compound & system & theory & remark & result \\
\hline
breaking of the Si–O bond by an aqueous OH⁻ ion in a Si(NHSiH3)2(OH)-OSiH3 cluster representing silicon oxynitride & with 3 extra explicit water molecules and 1 M etchant, via an associative route & ωB97M-V/SMD//B3LYP-D4 & this method missed its lab check & ΔG(separated reactants → reactant complex) at 25 °C -0.8 kJ/mol; G_rel of the 1st TS (forming Si–O bond, 25 °C, zero at separated reactants) 38.2 kJ/mol; ΔGIM relative to the sum of the isolated reactants (adduct intermediate, T = 25 °C) 1.1 kJ/mol; ΔG_TS2 relative to the free reactants (Si-O breaking, T = 25 °C) 33.7 kJ/mol; G(product complex) − G(separated reactants) at 25 °C -4.8 kJ/mol \\
Si-O bond breaking by H2O, with assistance from HF, in the water-solvated Si(OSiH3)2(OH)-OSiH3 cluster model of SiO2 & with 3 extra explicit water molecules and 1 M etchant, via an associative route & LC-ωPBE-D3(BJ)/SMD//B3LYP-D4 & this method missed its lab check & ΔG(separated reactants → reactant complex) at 25 °C 29.3 kJ/mol; G_rel of the 1st TS (forming Si–O bond, 25 °C, zero at separated reactants) 67.4 kJ/mol; ΔGIM relative to the sum of the isolated reactants (adduct intermediate, T = 25 °C) 62.5 kJ/mol; relative Gibbs energy of TS2 at 25 °C (Si-O cleavage and 2 H transfers, separated reactants set to zero) 83.2 kJ/mol; G(product complex) − G(separated reactants) at 25 °C 40.7 kJ/mol \\
the aqueous oxidation of the Ge-H bond of Ge(SiH3)F2-H (a cluster model of SiGe) by peracetic acid & 3 further explicit waters, etchant at 1 mol/L, multistep oxidation & ωB97M-V/C-PCM//B3LYP-D4 & this method missed its lab check & ΔG(separated reactants → reactant complex) at 25 °C 28.1 kJ/mol; ΔGIM relative to the sum of the isolated reactants (adduct intermediate, T = 25 °C) 45.9 kJ/mol; G(product complex) − G(separated reactants) at 25 °C -367.9 kJ/mol \\
aqueous cleavage of the Si-O bond of Si(OSiH3)2(SiH3)-OSiH3 (a cluster model of silicon's native oxide) by HF with H3O⁺ & 3 additional explicit water molecules, 1 M preassociated etchant, associative pathway & PBE0-D3(BJ)/SMD//B3LYP-D4 & this method missed its lab check & ΔG(separated reactants → reactant complex) at 25 °C 36.1 kJ/mol; Gibbs free energy of the first transition state (Si-F bond formation and 3 H transfers) relative to the separated reactants at 25 °C 68.6 kJ/mol; ΔG(INT1, adduct) at 25 °C relative to separated reactants 54.9 kJ/mol; free energy of intermediate 2 (an adduct) with respect to the isolated reactants at 25 °C 54.1 kJ/mol; ΔG_TS2 relative to the free reactants (Si-O breaking, T = 25 °C) 65.1 kJ/mol; G(product complex) − G(separated reactants) at 25 °C 25.5 kJ/mol \\
aqueous cleavage of the Si-O bond of Si(CH3)2-O in the ring Si(CH3)2O(SiH2O)2 (a cluster model of a low-k organosilicate) by water (helped by H3PO4) & direct mechanism with no adduct intermediate, 3 additional explicit waters, etchant concentration 1 mol/L & LC-ωPBE-D3(BJ)/SMD//B3LYP-D4 & this method missed its lab check & ΔG(separated reactants → reactant complex) at 25 °C 20.3 kJ/mol; Gibbs energy of activation Δ‡G at 25 °C referenced to the separated reactants (Si–O bond making and breaking, 2 hydrogen transfers) 90.1 kJ/mol; G(product complex) − G(separated reactants) at 25 °C 20.8 kJ/mol \\
Si-Ge bond oxidation in an aqueous medium with H2O2 as the oxidizing agent (SiGe represented by a SiH(GeH3)(OH)-GeH3 cluster) & multistep oxidation in 1 M etchant with 3 extra explicit solvent waters & r2SCAN-D4/SMD//B3LYP-D4 & this method missed its lab check & ΔG(separated reactants → reactant complex) at 25 °C 19.2 kJ/mol; ΔG(INT1, adduct) at 25 °C relative to separated reactants 61.1 kJ/mol; free energy of intermediate 2 (an adduct) with respect to the isolated reactants at 25 °C 39.6 kJ/mol; Gibbs energy of the third transition state relative to the separated reactants (Ge-O forms, Si-Ge breaks, O-O breaks and H transfer, 25 °C) 48.4 kJ/mol; G(product complex) − G(separated reactants) at 25 °C -431.0 kJ/mol \\
Ge–O bond cleavage in GeCl(OH)2-OGeH3 (a cluster model of GeO2) by HCl in aqueous solution & 3 additional explicit water molecules, 1 M preassociated etchant, associative pathway & ωB97M-V/SMD//B3LYP-D4 & this method missed its lab check & ΔG(separated reactants → reactant complex) at 25 °C 11.2 kJ/mol; G_rel of the 1st TS (forming Ge–Cl bond, 25 °C, zero at separated reactants) 32.4 kJ/mol; ΔG(INT1, adduct) at 25 °C relative to separated reactants 23.2 kJ/mol; free energy of intermediate 2 (an adduct) with respect to the isolated reactants at 25 °C 13.5 kJ/mol; ΔG(TS3, Ge–O cleavage) vs. separated reactants at 25 °C 28.3 kJ/mol; G(product complex) − G(separated reactants) at 25 °C 15.5 kJ/mol \\
the aqueous oxidation of the Si-Si bond of Si(SiH3)2(OH)-SiH3 (a cluster model of silicon) by H2O2 & 3 further explicit waters, etchant at 1 mol/L, multistep oxidation & PBE0-D3(BJ)/SMD//B3LYP-D4 & this method missed its lab check & ΔG(separated reactants → reactant complex) at 25 °C 19.2 kJ/mol; ΔGIM relative to the sum of the isolated reactants (adduct intermediate, T = 25 °C) 78.2 kJ/mol; relative free energy ΔG of transition state 2 (3 H transfers accompanying Si–O formation and rupture of Si–Si and O–O) at 25 °C with the separated reactants taken as zero 89.8 kJ/mol; G(product complex) − G(separated reactants) at 25 °C -475.0 kJ/mol \\
the aqueous cleavage of the Si-Si bond of SiH2(OH)-SiH2PH2 (a cluster model of phosphorus-doped silicon) by water & 3 further explicit waters, in pure water, direct path with no adduct & PBE0-D3(BJ)/SMD//B3LYP-D4 & this method missed its lab check & ΔG(separated reactants → reactant complex) at 25 °C 10.9 kJ/mol; free-energy barrier from the infinitely separated reactants to the first TS at 25 °C (Si–O bond formation, Si–Si bond rupture and H transfer) 102.6 kJ/mol; relative Gibbs energy ΔG of the intermediate (bond cleaved, incoming group bound to the central atom, 25 °C, separated reactants as zero) 74.0 kJ/mol; relative Gibbs energy of TS2 (hydrogen transfer, 25 °C, separated reactants as zero) 74.2 kJ/mol; G(product complex) − G(separated reactants) at 25 °C -69.3 kJ/mol \\
SiF3-OB(OH)2 + H3PO4 reaction in water (Si–O cleavage, borosilicate glass cluster model) & with 3 extra explicit water molecules and 1 M etchant, via an associative route & PBE0-D3(BJ)/SMD//B3LYP-D4 & this method missed its lab check & ΔG(separated reactants → reactant complex) at 25 °C 27.7 kJ/mol; ΔG(INT1, adduct) at 25 °C relative to separated reactants 8.1 kJ/mol; ΔG‡ of TS2 (Si–O bond making with H transfer, 25 °C) measured from the separated reactants 28.3 kJ/mol; free energy of intermediate 2 (an adduct) with respect to the isolated reactants at 25 °C 12.1 kJ/mol; relative Gibbs energy of intermediate 3 (adduct, 25 °C, separated reactants = 0) 19.4 kJ/mol; ΔG for forming the fourth intermediate, an adduct, from the isolated reactants at 25 °C 30.4 kJ/mol \\
Si-N bond-breaking reaction in wet etching of silicon nitride by aqueous F⁻ (cluster model Si(NH2)2F-NHSiH3) & with 4 extra explicit water molecules and 1 M etchant, via an associative route & LC-ωPBE-D3(BJ)/SMD//B3LYP-D4 & this method missed its lab check & ΔG(separated reactants → reactant complex) at 25 °C 23.7 kJ/mol; ΔG at 25 °C from the separated reactants to the first transition state (Si–O bond formation with hydrogen transfer) 68.2 kJ/mol; ΔG(INT1, adduct) at 25 °C relative to separated reactants 45.9 kJ/mol; Gibbs energy ΔG at 25 °C of transition state 2 (2 hydrogen transfers) referenced to infinitely separated reactants 54.8 kJ/mol; free energy of intermediate 2 (an adduct) with respect to the isolated reactants at 25 °C -25.1 kJ/mol; Gibbs free energy of TS3 (Si-F bond formation) relative to the separated reactants at 25 °C 47.3 kJ/mol \\
the aqueous cleavage of the Si-Si bond of Si(OH)3-SiH3 (a cluster model of silicon) by two HF & 3 further explicit waters, etchant at 1 mol/L, its parts already together, associative path & r2SCAN-D4/SMD//B3LYP-D4 & this method missed its lab check & ΔG(separated reactants → reactant complex) at 25 °C 13.5 kJ/mol; G_rel of the 1st TS (forming Si–F bond, 25 °C, zero at separated reactants) 53.4 kJ/mol; ΔGIM relative to the sum of the isolated reactants (adduct intermediate, T = 25 °C) 24.9 kJ/mol; G(TS2) − G(separated reactants) for Si–Si cleavage with H transfer at 25 °C 75.3 kJ/mol; G(product complex) − G(separated reactants) at 25 °C -107.4 kJ/mol \\
Si-O bond breaking by H2SO4 in the water-solvated Si(CH3)3-OSiH3 cluster model of a low-permittivity organosilicate & reactants plus 3 explicit H2O, preformed etchant complex conc. 1 M, direct non-adduct route & ωB97M-V/C-PCM//B3LYP-D4 & this method missed its lab check & ΔG(separated reactants → reactant complex) at 25 °C 27.1 kJ/mol; Gibbs energy of activation Δ‡G at 25 °C referenced to the separated reactants (Si–O bond making and breaking, 2 hydrogen transfers) 85.3 kJ/mol; G(product complex) − G(separated reactants) at 25 °C 26.5 kJ/mol \\
Si-N cleavage reaction in silicon nitride wet etching by aqueous OH⁻ (model cluster Si(OH)3-NH2) & 1 further explicit water, etchant at 1 mol/L, associative path & ωB97M-V/SMD//B3LYP-D4 & this method missed its lab check; with so few waters the separated reactants lie too high, so the etchant seems too reactive & ΔG(separated reactants → reactant complex) at 25 °C -18.6 kJ/mol; ΔG at 25 °C from the separated reactants to the first transition state (Si–O bond formation with hydrogen transfer) 28.1 kJ/mol; ΔG(INT1, adduct) at 25 °C relative to separated reactants -4.1 kJ/mol; relative Gibbs energy of TS2 (hydrogen transfer, 25 °C, separated reactants as zero) 11.0 kJ/mol; free energy of intermediate 2 (an adduct) with respect to the isolated reactants at 25 °C -6.0 kJ/mol; relative Gibbs energy of intermediate 3 (adduct, 25 °C, separated reactants = 0) -10.8 kJ/mol \\
the aqueous oxidation of the Si-Ge bond of SiH2(GeH3)-GeH3 (a cluster model of SiGe) by H2SO5 & 3 further explicit waters, etchant at 1 mol/L, its parts already together, one-step oxidation & ωB97M-V/SMD//B3LYP-D4 & this method missed its lab check & ΔG(separated reactants → reactant complex) at 25 °C 31.3 kJ/mol; Gibbs energy of the transition state relative to the separated reactants (Si-O forms, Ge-O forms, Si-Ge breaks, O-O breaks and 2 H transfers, 25 °C) 136.8 kJ/mol; G(product complex) − G(separated reactants) at 25 °C -419.9 kJ/mol \\
W–O bond cleavage in WO2(OH)-OWO2OH (a cluster model of WO3) by HBr in aqueous solution & microsolvated by 3 additional H2O, c(preassociated etchant) = 1 mol/L, entering ligand first adds to the metal center & PBE0-D3(BJ)/SMD//B3LYP-D4 & this method missed its lab check; includes the metal's uptake of water; the metal may hold too few waters; forms with a further bridge, which can be much lower, were left out & ΔG(separated reactants → reactant complex) at 25 °C -13.5 kJ/mol; G_rel of the 1st TS (forming W–Br bond, 25 °C, zero at separated reactants) 48.0 kJ/mol; relative free energy of the pre-cleavage intermediate carrying a new non-aqua ligand on the metal (25 °C, sum of isolated reactants set to zero) 4.7 kJ/mol; ΔG_TS2 relative to the free reactants (W-O breaking, T = 25 °C) 29.2 kJ/mol; G(product complex) − G(separated reactants) at 25 °C 10.7 kJ/mol \\
H3O⁺-mediated Si–N hydrolysis in the SiN_x cluster model Si(NH2)(OH)2-N(SiH3)2 in aqueous acid & with 3 extra explicit water molecules and 1 M etchant, via an associative route & LC-ωPBE-D3(BJ)/SMD//B3LYP-D4 & this method missed its lab check & ΔG(separated reactants → reactant complex) at 25 °C -4.9 kJ/mol; G_rel of the 1st TS (forming Si–O bond, 25 °C, zero at separated reactants) 9.6 kJ/mol; ΔG(INT1, adduct) at 25 °C relative to separated reactants -1.0 kJ/mol; free energy of intermediate 2 (an adduct) with respect to the isolated reactants at 25 °C 5.6 kJ/mol; Gibbs free energy change at 25 °C from the isolated reactants to the third transition state (transfer of hydrogen) 26.7 kJ/mol; relative Gibbs energy of intermediate 3 (adduct, 25 °C, separated reactants = 0) -10.6 kJ/mol \\
wet-etch step in which aqueous OH⁻ breaks the Ga-As bond of the GaAs cluster model Ga(OH)2(H2O)-AsH2 & 1 further explicit water, etchant at 1 mol/L, hydrolysis & ωB97M-V/C-PCM//B3LYP-D4 & this method missed its lab check; includes the metal's uptake of water; the metal may hold too few waters; with so few waters the separated reactants lie too high, so the etchant seems too reactive & ΔG(separated reactants → reactant complex) at 25 °C -98.8 kJ/mol; free energy of TS1 (forming Ga-O, breaking Ga-As) relative to isolated reactants at 25 °C -12.3 kJ/mol; Gibbs energy of the intermediate relative to the separated reactants (with the bond broken and no new group other than water on the metal, 25 °C) -28.6 kJ/mol; G(product complex) − G(separated reactants) at 25 °C -79.9 kJ/mol \\
aqueous oxidation of the Si-H bond of SiH(SiH3)2-H (a cluster model of silicon) by H2O2 with HCl & one-step oxidation mechanism, with 3 additional explicit waters, etchant as a preformed complex at 1 M & r2SCAN-D4/SMD//B3LYP-D4 & this method missed its lab check & ΔG(separated reactants → reactant complex) at 25 °C 32.3 kJ/mol; Gibbs energy of the transition state relative to the separated reactants (Si-O forms, H-O forms, Si-H breaks, O-O breaks and H transfer, 25 °C) 86.3 kJ/mol; G(product complex) − G(separated reactants) at 25 °C -395.6 kJ/mol \\
Ge-Si bond oxidation in an aqueous medium with HO2⁻ as the oxidant (SiGe represented by a Ge(SiH3)(OH)2-SiH3 cluster) & 1 further explicit water, etchant at 1 mol/L, multistep oxidation & LC-ωPBE-D3(BJ)/SMD//B3LYP-D4 & this method missed its lab check; with so few waters the separated reactants lie too high, so the etchant seems too reactive & ΔG(separated reactants → reactant complex) at 25 °C 8.6 kJ/mol; G_rel of the 1st TS (forming Si–O bond, 25 °C, zero at separated reactants) 18.8 kJ/mol; Gibbs free energy of the first intermediate (bond intact) relative to the separated reactants at 25 °C -2.5 kJ/mol; Gibbs free energy of the second intermediate (bond cleaved, nothing in its place) relative to the separated reactants at 25 °C 3.0 kJ/mol; Gibbs energy of the third transition state relative to the separated reactants (Ge-O forms and O-O breaks, 25 °C) 47.5 kJ/mol; G(product complex) − G(separated reactants) at 25 °C -454.6 kJ/mol \\
Si cluster model Si(SiH3)(OH)2-H undergoing Si-H oxidation by aqueous HO2⁻ & multistep oxidation in 1 M etchant with 3 extra explicit solvent waters & ωB97M-V/SMD//B3LYP-D4 & this method missed its lab check & ΔG(separated reactants → reactant complex) at 25 °C -16.0 kJ/mol; G_rel of the 1st TS (forming Si–O bond, 25 °C, zero at separated reactants) 13.5 kJ/mol; ΔGIM relative to the sum of the isolated reactants (adduct intermediate, T = 25 °C) -4.9 kJ/mol; second transition-state free energy at 25 °C for oxygen–hydrogen bond formation with hydrogen transfer and cleavage of the Si–H and O–O bonds, referenced to infinitely separated reactants 48.0 kJ/mol; G(product complex) − G(separated reactants) at 25 °C -460.2 kJ/mol \\
the aqueous cleavage of the Si-Si bond of SiH(SiH3)2-SiH3 (a cluster model of silicon) by water (helped by F⁻) & 3 further explicit waters, etchant at 1 mol/L, associative path & LC-ωPBE-D3(BJ)/SMD//B3LYP-D4 & this method missed its lab check & ΔG(separated reactants → reactant complex) at 25 °C 30.1 kJ/mol; Gibbs free energy of the first transition state (Si-O bond formation and 2 H transfers) relative to the separated reactants at 25 °C 115.2 kJ/mol; ΔG(INT1, adduct) at 25 °C relative to separated reactants 107.7 kJ/mol; Gibbs energy change from the separated reactants to transition state 2 (Si–Si bond scission) at 25 °C 139.2 kJ/mol; ΔG of the second intermediate vs. separated reactants (bond broken, new group bound to the center, 25 °C) 127.1 kJ/mol; TS3 Gibbs energy vs. free reactants (3 H transfers, 25 °C) 124.7 kJ/mol \\
wet-etch step in which aqueous HF2⁻ breaks the Si-O bond of the SiO2 cluster model Si(OH)F2-OSiH3 & with 6 extra explicit water molecules and 1 M etchant, via an associative route & LC-ωPBE-D3(BJ)/SMD//B3LYP-D4 & this method missed its lab check & ΔG(separated reactants → reactant complex) at 25 °C 13.8 kJ/mol; G_rel of the 1st TS (forming Si–F bond, 25 °C, zero at separated reactants) 26.3 kJ/mol; ΔG(INT1, adduct) at 25 °C relative to separated reactants 2.4 kJ/mol; ΔG‡ of TS2 (Si–F bond making with H transfer, 25 °C) measured from the separated reactants 33.4 kJ/mol; free energy of intermediate 2 (an adduct) with respect to the isolated reactants at 25 °C -0.8 kJ/mol; relative Gibbs energy of intermediate 3 (adduct, 25 °C, separated reactants = 0) -0.6 kJ/mol \\
the aqueous cleavage of the Si-Si bond of Si(SiH3)F2-SiH3 (a cluster model of silicon) by HO2⁻ (keeping its O-O bond) & 3 further explicit waters, etchant at 1 mol/L, associative path & r2SCAN-D4/SMD//B3LYP-D4 & this method missed its lab check & ΔG(separated reactants → reactant complex) at 25 °C 18.9 kJ/mol; ΔGIM relative to the sum of the isolated reactants (adduct intermediate, T = 25 °C) -50.2 kJ/mol; Gibbs energy of the second transition state relative to the separated reactants (Si-O forms, Si-Si breaks and H transfer, 25 °C) 5.6 kJ/mol; G(product complex) − G(separated reactants) at 25 °C -148.5 kJ/mol \\
aqueous-phase Al–F scission of AlF2(H2O)3-F by HF & 3 extra explicit H2O, [etchant] = 1 M, incoming ligand coordinates to the metal first & r2SCAN-D4/SMD//B3LYP-D4 & this method missed its lab check & ΔG(separated reactants → reactant complex) at 25 °C -13.7 kJ/mol; ΔG at 25 °C from the separated reactants to the first transition state (Al–F bond formation with hydrogen transfer) 13.5 kJ/mol; relative free energy of the pre-cleavage intermediate carrying a new non-aqua ligand on the metal (25 °C, sum of isolated reactants set to zero) -18.8 kJ/mol; ΔG_TS2 (Al-F breaking + H transfer, T = 25 °C, relative to the free reactants) 14.3 kJ/mol; G(product complex) − G(separated reactants) at 25 °C -5.8 kJ/mol \\
oxidation of SiH(SiH3)2-SiH3 (a cluster analogue of silicon) at its Si-Si linkage by H2O2 plus NH3 in aqueous media & multi-step oxidation pathway, 3 extra explicit waters, 1 mol L⁻¹ pre-associated etchant & PBE0-D3(BJ)/SMD//B3LYP-D4 & this method missed its lab check & ΔG(separated reactants → reactant complex) at 25 °C 28.7 kJ/mol; G_rel of the 1st TS (forming Si–O bond, 25 °C, zero at separated reactants) 55.0 kJ/mol; Gibbs energy change on forming the intermediate (bond not yet broken) from the isolated reactants at 25 °C 45.0 kJ/mol; G(TS2) − G(separated reactants) for Si–O bond making, Si–Si and O–O bond breaking and H transfer at 25 °C 77.0 kJ/mol; G(product complex) − G(separated reactants) at 25 °C -433.6 kJ/mol \\
aqueous hydrolysis of the Si-N bond of Si(NHSiH3)3-NH2 (Si3N4 cluster model) assisted by ethylenediamine (EDA) & with 3 extra explicit water molecules and 1 M etchant, via an associative route & ωB97M-V/SMD//B3LYP-D4 & this method missed its lab check & ΔG(separated reactants → reactant complex) at 25 °C 18.0 kJ/mol; ΔG at 25 °C from the separated reactants to the first transition state (Si–O bond formation with hydrogen transfer) 63.8 kJ/mol; ΔG(INT1, adduct) at 25 °C relative to separated reactants 53.0 kJ/mol; relative Gibbs energy of TS2 (hydrogen transfer, 25 °C, separated reactants as zero) 60.0 kJ/mol; free energy of intermediate 2 (an adduct) with respect to the isolated reactants at 25 °C 13.9 kJ/mol; G(product complex) − G(separated reactants) at 25 °C -40.8 kJ/mol \\
Si-N bond-breaking reaction in wet etching of silicon nitride by aqueous F⁻ (cluster model Si(NH2)(OH)2-NH2) & with 3 extra explicit water molecules and 1 M etchant, via an associative route & LC-ωPBE-D3(BJ)/SMD//B3LYP-D4 & this method missed its lab check & ΔG(separated reactants → reactant complex) at 25 °C 26.2 kJ/mol; G_rel of the 1st TS (forming Si–F bond, 25 °C, zero at separated reactants) 65.8 kJ/mol; ΔG(INT1, adduct) at 25 °C relative to separated reactants 43.8 kJ/mol; relative Gibbs energy of TS2 (hydrogen transfer, 25 °C, separated reactants as zero) 52.1 kJ/mol; free energy of intermediate 2 (an adduct) with respect to the isolated reactants at 25 °C 37.9 kJ/mol; relative Gibbs energy of intermediate 3 (adduct, 25 °C, separated reactants = 0) 31.6 kJ/mol \\
wet-etch step in which aqueous OH⁻ breaks the B-O bond of the B2O3 cluster model B(OH)2-OB(OH)2 & with 3 extra explicit water molecules and 1 M etchant, via an associative route & DLPNO-CCSD(T)/CBS//B3LYP-D4 plus ωB97M-V/SMD solvation & this method missed its lab check & ΔG(separated reactants → reactant complex) at 25 °C -14.7 kJ/mol; ΔG at 25 °C from the separated reactants to the first transition state (B–O bond formation with hydrogen transfer) 26.4 kJ/mol; ΔGIM relative to the sum of the isolated reactants (adduct intermediate, T = 25 °C) -26.3 kJ/mol; ΔG_TS2 relative to the free reactants (B-O breaking, T = 25 °C) 20.0 kJ/mol; G(product complex) − G(separated reactants) at 25 °C -23.7 kJ/mol \\
hydrolytic cleavage of the germanium–silicon bond of the SiGe model compound Ge(OH)3-SiH3 by H2O in an aqueous medium & associative route in pure H₂O, 3 explicit waters in addition to the reactants & ωB97M-V/C-PCM//B3LYP-D4 & this method missed its lab check & ΔG(separated reactants → reactant complex) at 25 °C 9.7 kJ/mol; ΔG(INT1, adduct) at 25 °C relative to separated reactants 85.7 kJ/mol; ΔG_TS2 relative to the free reactants (Ge-Si breaking, T = 25 °C) 181.2 kJ/mol; ΔG of the second intermediate vs. separated reactants (bond broken, new group bound to the center, 25 °C) 182.3 kJ/mol; G(product complex) − G(separated reactants) at 25 °C -5.2 kJ/mol \\
Si–O bond cleavage in SiH(OSiH3)2–OSiH3 (HSQ cluster model) by HF2⁻ in aqueous solution & 3 further explicit waters, etchant at 1 mol/L & ωB97M-V/SMD//B3LYP-D4 & this method missed its lab check & ΔG(separated reactants → reactant complex) at 25 °C 39.4 kJ/mol; G(product complex) − G(separated reactants) at 25 °C 9.3 kJ/mol \\
the aqueous cleavage of the Si-Si bond of Si(OH)3-SiH3 (a cluster model of silicon) by water & no further explicit waters, etchant at 1 mol/L, direct path with no adduct & ωB97M-V/SMD//B3LYP-D4 & this method missed its lab check & ΔG(separated reactants → reactant complex) at 25 °C 7.5 kJ/mol; Gibbs energy of the transition state relative to the separated reactants (Si-O forms, Si-Si breaks and H transfer, 25 °C) 146.6 kJ/mol; G(product complex) − G(separated reactants) at 25 °C -102.1 kJ/mol \\